Calculated properties

compound & space group & case & functional & remark & surface energy [J/m^2] \\
\hline
Np$_2$Pt$_2$In & P4/mbm & (100) surface, 7.6 Å slab & r²SCAN+SOC & doubtful: it includes the strain energy of another functional's geometry & 1.38 \\
Sc6NiGa5 & Cmmm & (010) surface, 20.8 Å film & PBEsol & - & 1.32 \\
Mg$_3$Y$_3$Pd$_2$Au & P-62m & (10-10) surface, 6.4 Å slab & r²SCAN+SOC & - & 1.23 \\
Ta$_2$BP & P6$_3$/mmc & (11-20) surface, 8.3 Å slab & PBEsol & - & 3.41 \\
CrAl & Imma & (110) surface, 8.6 Å film & MACE-MPA-0 (machine-learned potential) & - & 2.01 \\
VWPd$_4$ & P4/mmm & (110) surface, 3.9 Å slab & r²SCAN & - & 2.15 \\
Rh7Ni2 & P-31m & (10-10) surface, 7.9 Å film & vdW-DF-C09 & doubtful: it includes the strain energy of another functional's geometry & 2.96 \\
NiB & Pnma & (001) surface, 11.8 Å film & r²SCAN & - & 2.02 \\
BaSr$_3$Pd & I4mm & (100) surface, 6.0 Å slab & r²SCAN & - & 0.38 \\
BaTiBi3 & P63/mmc & (10-10) surface, 19.5 Å film & BEEF-vdW & doubtful: it includes the strain energy of another functional's geometry & 0.28 \\
Sc4Pt2AgZn & R-3m & (11-20) surface, 11.6 Å film & SevenNet-0 (machine-learned potential) & - & 0.97 \\
Ni$_3$AgSn$_3$ & Cm & (010) surface, 10.2 Å slab & HSE06 & doubtful: it includes the strain energy of another functional's geometry & 1.08 \\